Compound  Symmetry  Method  Result
Y2CuAuAl6  P4mm  DFT-r2SCAN  EFG Vzz (Cu) 0.02 ×10²¹ V/m²
NaTlMn2I8  P-3  r2SCAN+U+rVV10  formation energy from the elements -0.62 eV/atom
Ba3CoSb2O9  P63/mmc  r2SCAN+U  shear modulus G 46.5 GPa; modulus of elasticity in tension 123 GPa; Poisson's ratio 0.32; density 6.59 g/cm^3; incompressibility K 114 GPa; universal elastic anisotropy (AU) 0.96
NdTeF  P4/nmm  DFT-r2SCAN  shear modulus G 39.9 GPa; modulus of elasticity in tension 102 GPa; Poisson's ratio 0.28; density 7.17 g/cm^3; incompressibility K 74.8 GPa; universal elastic anisotropy (AU) 0.61